[r2SCAN] orthorhombic AgSn2Se3 (space group Immm), -2% biaxial strain in the (001) plane: a-axis length = 4.051 Å, b-axis length = 5.641 Å, unit-cell edge length c = 12.60 Å, volumetric mass density = 6.715 g/cm³, mean nearest-neighbour distance = 2.820 Å, distance from tin to the closest atom in its first coordination shell = 2.820 Å
[PBEsol] monoclinic Pt3SSe3Te2 (space group Cm), -1% biaxial strain in the (001) plane: a-axis length = 19.64 Å, b-axis length = 3.788 Å, unit-cell edge length c = 5.067 Å, volumetric mass density = 9.774 g/cm³, mean nearest-neighbour distance = 2.506 Å, distance from sulfur to the closest atom in its first coordination shell = 2.374 Å
[r²SCAN+D3(BJ)] 2H-NbSe2 (space group P6_3/mmc) (remark: doubtful: a label or description may not fit the structure that was computed): a-axis length = 3.457 Å, unit-cell edge length c = 12.89 Å, volumetric mass density = 6.246 g/cm³ [expt.: a = 3.44 Å (2H (C27)), density 6.3 g/cm³ (hexagonal, 298 K)]
[r2SCAN] rhombohedral Ta3Nb4C2N5 (space group R3m), at 4 GPa: a-axis length = 3.127 Å, unit-cell edge length c = 53.50 Å, volumetric mass density = 11.09 g/cm³, mean nearest-neighbour distance = 2.180 Å, distance from niobium to the closest atom in its first coordination shell = 2.168 Å, longest Nb–X distance (X = first-shell neighbor) = 2.324 Å